DFT results

crystal, space group, theory, calculated smallest direct gap [eV]
GaAlB2P4, "Amm2, orthorhombic", revM06, 2.712
Sr2AuP, "R3m, rhombohedral", PBEsol, 0.450